Mo((CH3)3CN)2(N(CH3)2)2 adsorbed on Mo(110) by optB88-vdW//rev-vdW-DF2 (remark: the same calculation in rev-vdW-DF2 missed its lab check on binding energies) => harmonic Gibbs free energy of adsorption at 10 Pa and 200 °C -2.84 eV, harmonic Gibbs free energy of adsorption at 10 Pa and 300 °C -2.43 eV, harmonic Gibbs free energy of adsorption at 10 Pa and 400 °C -2.03 eV